Calculated properties

We ran r2SCAN meta-GGA on Ni2RhPt3 (P4/mmm) and found that its bulk modulus K is 242 GPa.

When Fr6SnCl8 (R-3) is calculated with r²SCAN+rVV10, the bulk modulus K is 17 GPa.

When MgNbZnIn (Pmmm) is calculated with r2SCAN meta-GGA, the bulk modulus K is 102 GPa.

We ran r2SCAN meta-GGA on Ti2Fe3Ge (P63/mmc) and found that its bulk modulus K is 148 GPa.

We ran r2SCAN meta-GGA on VMoGaC (P6_3mc) and found that its bulk modulus K is 198 GPa.

We ran r2SCAN meta-GGA on Mg3RhPd2Ga3 (P-62m) and found that its bulk modulus K is 102 GPa.

When HfAgAu4 (C2/m) is calculated with r2SCAN meta-GGA, the bulk modulus K is 140 GPa.

We ran r2SCAN meta-GGA on La2Pt4P3 (I-4m2) and found that its bulk modulus K is 150 GPa.